Computed values

| Crystal | Space group | Case | Functional | Remark | Result |
|---|---|---|---|---|---|
| trigonal Ba1 Ga2 H2 | P3̄m1 | Al incorporated on the Ga sublattice, 1 in 12 | r²SCAN | - | density of states within about 0.4 eV of the Fermi energy 0.054 states/eV per atom |
| triclinic Bi2 Cl1 O7 V2 | P1 | far pair | PBE0 | doubtful | theoretical largest energy gap near the Fermi level 3.350 eV |
| TiSi₂ (titanium disilicide) | - | (001)-cut slab, about 11 Å thick, with Zr for the outermost Ti | PBEsol | - | density of states within about 0.2 eV of the Fermi energy 0.468 states/eV per atom |
| monoclinic ordered MoSe₀.₅Te₁.₅ | P2₁/m | two-dimensional (2D) nanosheet, 2 layers | rev-vdW-DF2 | - | energy of cleavage 0.36 J/m² |
| W2S3Te | Pmn21 | sheet, 1 layer | PBE+D3(BJ) | doubtful | ionization potential (IP) 5.77 eV |
| rhombohedral aluminium carbide(112̄0) | R3̄m | 5.0 Å film | r2SCAN+D3(BJ) | doubtful: it includes the strain energy of another functional's geometry | surface energy γ 2.39 J/m² |
| TiSnSe4 | P2/m | sheet, 2 layers | PBE+D3(BJ) | - | nearest-neighbor distance averaged over all atoms 2.592 Å; thickness excluding van der Waals radii 9.192 Å; mean interlayer spacing ⟨d⟩ 6.008 Å |
| rhombohedral As3 Cd4 Cs1(112̄0) | R3̄m | 6.7 Å film | PBEsol | - | surface energy γ 0.42 J/m² |
| SnSiGe2 | P63mc | (10-10) surface, 14.3 Å film, hydrogen-capped | PBEsol | - | conduction band minimum below the vacuum level 3.99 eV |
| tetragonal Ba1 Li4 P2 | I4₁/amd | neutral Li-on-P antisite, 28-atom cell, from the pure elements | PBEsol | - | E_form 3.93 eV |
| hexagonal ordered W₀.₅Mo₀.₅Se₂ | P6̄m2 | - | PBE+D3(BJ) | - | volume 19.8 Å^3/atom |
| NbMoSe4 | P-6m2 | V substituting for Mo, 1 in 4 | PBE+D3(BJ) | doubtful | density of states within about 0.4 eV of the Fermi energy 0.527 states/eV per atom |